## KNa2P (No. 225), (110) surface plane, 10.1 Å thick film
r2SCAN meta-GGA results
surface formation energy: 0.41 J m⁻²

## SrBeAsH (P3m1), (11-20) surface, 4.0 Å film
r²SCAN+D3(BJ) results
surface formation energy: 0.94 J m⁻²

## SrGaN (P4/nmm), (100) surface, 7.5 Å film
WC results
remark: doubtful: it includes the strain energy of another functional's geometry
surface formation energy: 0.96 J m⁻²

## Ti2Pt3Cu3 (No. 155), (10-10) surface plane, 4.0 Å thick film
r2SCAN meta-GGA results
surface formation energy: 1.80 J m⁻²

## RaAs2O6 (No. 162), (10-11) surface plane, 3.5 Å thick film
HISS results
remark: doubtful: it includes the strain energy of another functional's geometry
surface formation energy: 0.33 J m⁻²

## LuZnSn2 (No. 129), (100) surface plane, 6.4 Å thick film
vdW-DF2 results
remark: doubtful: it includes the strain energy of another functional's geometry
surface formation energy: 0.53 J m⁻²

## MgZrRuRh (No. 216), (110) surface plane, 6.7 Å thick film
HSE03 results
remark: doubtful: it includes the strain energy of another functional's geometry
surface formation energy: 2.04 J m⁻²

## ordered Cd0.5Hg0.5Se (No. 8), (010) surface plane, 4.3 Å thick film
HSE06 hybrid DFT results
surface formation energy: 0.18 J m⁻²